{"formula": "an O vacancy with added S near the interface of amorphous SiO2 on amorphous InGaZnO4 (model 2)", "case": "1.3 Å into the amorphous InGaZnO4 from interface 2", "xc": "HISS", "remark": "one site in one model; a metastable level in HSE06; the same calculation in HSE06 missed its lab check", "transition level above valence band of amorphous InGaZnO4 (+1/0) [eV]": 1.24}
{"formula": "Mg on Ga's site near the interface of amorphous Al2O3 on amorphous InGaZnO4", "case": "2.3 Å into the amorphous InGaZnO4 from interface 1", "xc": "HISS", "remark": "one site in one model; includes a wider rearrangement of the stack; the same calculation in HSE06 missed its lab check", "transition level above valence band of amorphous InGaZnO4 (+1/-1) [eV]": 2.19}